Calculated properties

We ran WC on AgAuCuVTe4 (space group P222) (remark: doubtful: it includes the strain energy of another functional's geometry) and found that its E_mix (ref. Ag₂CuVTe₄ and Au₂CuVTe₄, both P-42m) is -5.095 meV per atom.